CdI2-type vanadium(II) bromide (P-3m1, trigonal) was studied in GGA-PBEsol, where its frontier d-band width W equals 1.05 eV, its largest transfer integral within the frontier d-band manifold equals 0.182 eV and its variation in orbital energy among the frontier d orbitals equals 0.07 eV.
CrI2 (chromium(II) iodide) (C2/m, monoclinic) was studied in GGA-PBEsol, where its frontier d-band width W equals 1.53 eV, its largest transfer integral within the frontier d-band manifold equals 0.172 eV and its variation in orbital energy among the frontier d orbitals equals 0.46 eV.
β-Cu2P2O7 (C2/m) was studied in GGA-PBEsol, where its frontier d-band width W equals 2.45 eV, its largest transfer integral within the frontier d-band manifold equals 0.303 eV and its variation in orbital energy among the frontier d orbitals equals 1.28 eV.
Within r²SCAN, LiFeF4 (Cmmm, orthorhombic) (bands: r2scan) is found to have a frontier d-band width W of 3.16 eV, a largest transfer integral within the frontier d-band manifold of 0.213 eV and a variation in orbital energy among the frontier d orbitals of 2.77 eV.